Calculated properties

- ordered Sn<sub>0.75</sub>Ge<sub>0.25</sub>O (Cm, No. 8), P = 3 GPa: DFT-LDA calculated smallest direct gap 1.573 eV
- 6H-SiC: TPSS calculated smallest direct gap 3.080 eV; vs expt.: SiC (3C, F-43m): smallest direct gap = 6.0 eV (298 K)